DFT results

CsUZrTe5 (space group Pmma) by r2SCAN+rVV10 → states at Fermi level with spin-orbit coupling 0.35 per eV per atom
Sc2Ir3Al9 (space group C2/c) by r2SCAN → states at the Fermi level per eV per atom of its element (Sc 3d) 0.70, states at the Fermi level per eV per atom of its element (Ir 5d) 0.26, states at the Fermi level per eV per atom of its element (Al 3p) 0.21